Simulation summary

crystal; symmetry; system; functional; result
AlZn4; -; (10-11) surface slab, ~10 Å thick ({733} of the parent cubic lattice); r2SCAN meta-GGA; electron work function 4.24 eV
Ca3BaSb2O; I4mm; -; DFT (PBEsol); E_form -1.68 eV/atom
Rh2CuAgAl8; P-1; neutral Cu-on-Al antisite (site 2 of 4), 24-atom cell; r2SCAN meta-GGA; density of states N(E) averaged over approximately E_F ± 0.4 eV 0.227 states/eV per atom
ordered CdSe0.375Te0.625; Cm; -; HSE06 hybrid DFT; "theoretical largest eigenvalue gap in the neighborhood of the Fermi level 1.372 eV; theoretical HOMO-LUMO energy gap ΔE_HL 1.372 eV"
KRb3Cd2Cl4Br4; Amm2; -; r2SCAN meta-GGA; E_form -1.80 eV/atom
hcp Ba; P63/mmc; (0001) surface, 7.1 Å film; DFT-LDA; surface energy 0.41 J m⁻²
Ru3HfSc2; P4/mmm; neutral hydrogen interstitial, 24-atom supercell, referenced to the pure elements; r2SCAN meta-GGA; energy of formation -0.82 eV
Zn6Se5Te; P31m; -; DFT (PBEsol); volume per atom 23.2 A^3/atom